[DFT (r2SCAN)] NbCo2Al3 [P4/mmm]: calculated bandgap = 0.00 eV
[hybrid DFT (HSE06)] Li2SnGeCl6 [R3]: calculated bandgap = 4.77 eV
[hybrid DFT (HSE06)] Rb2PrPuO6 [Fm-3m] (remark: 4f levels left out): calculated bandgap = 3.26 eV
[hybrid DFT (HSE06)] KLiMg2Br6 [C2/c]: calculated bandgap = 5.28 eV
[hybrid DFT (HSE06)] RbCuAl(PO4)2 [P21/c]: calculated bandgap = 4.16 eV
[hybrid DFT (HSE06)] K2Cr2PuS6 [C2/m]: calculated bandgap = 1.98 eV
[hybrid DFT (HSE06)] TlCuMnTeSe2 [P21/m]: calculated bandgap = 0.00 eV
[GW (G₀W₀@r2SCAN)] InAlSb2 [P-4m2]: calculated bandgap = 1.39 eV
[DFT (r2SCAN)] Ca3Ir2Ga3 [Pnma]: calculated bandgap = 0.00 eV
[hybrid DFT (HSE06)] SrEuNbVO6 [P1]: calculated bandgap = 0.57 eV
[hybrid DFT (HSE06)] Sr3Ga10GeO20 [C2/m]: calculated bandgap = 4.55 eV
[hybrid DFT (HSE06)] Mn5SiP2 [Immm]: calculated bandgap = 0.00 eV
[hybrid DFT (HSE06)] AgSO4 [I-4]: calculated bandgap = 1.90 eV
[hybrid DFT (HSE06)] HgRu(SO4)2 [P-1]: calculated bandgap = 1.32 eV
[hybrid DFT (HSE06)] Ca2VPt7P3 [I-4m2]: calculated bandgap = 0.00 eV
[hybrid DFT (HSE06)] Rb3KAu6S5 [P31m]: calculated bandgap = 2.94 eV
[DFT (r2SCAN)] TiRhCuSn [F-43m]: calculated bandgap = 0.00 eV
[hybrid DFT (HSE06)] InTeBr [P21/c]: calculated bandgap = 2.52 eV
[hybrid DFT (HSE06)] Cs2NaSnOF5 [I4mm]: calculated bandgap = 4.62 eV
[hybrid DFT (HSE06)] K2PmScSe4 [P2/m] (remark: 4f levels left out): calculated bandgap = 2.37 eV
[r2SCAN+rVV10] CsHgCl3 [P32]: calculated bandgap = 1.50 eV
[hybrid DFT (HSE06)] C20H18N8NiS4 [P-1]: calculated bandgap = 2.06 eV
[r2SCAN+rVV10] La4SbP3 [Pmmm]: calculated bandgap = 0.00 eV
[hybrid DFT (HSE06)] Li3AgO3 [P42/mnm]: calculated bandgap = 2.85 eV
[hybrid DFT (HSE06)] PtAuSb [C2/m]: calculated bandgap = 0.00 eV
[hybrid DFT (HSE06)] Sr6N3ClF2 [P-3m1]: calculated bandgap = 2.65 eV
[hybrid DFT (HSE06)] CeMoO4Br [Pc]: calculated bandgap = 2.69 eV
[hybrid DFT (HSE06)] Cu2HgSiS4 [Pmn21]: calculated bandgap = 1.64 eV
[r2SCAN+rVV10] K2ZnSnSe4 [I-42m]: calculated bandgap = 2.15 eV
[hybrid DFT (HSE06)] CrAl3 [I4/mmm]: calculated bandgap = 0.00 eV
[r2SCAN+rVV10] AgBi3 [Imm2]: calculated bandgap = 0.00 eV
[hybrid DFT (HSE06)] Na3MnIn3Cl8 [R-3m]: calculated bandgap = 3.07 eV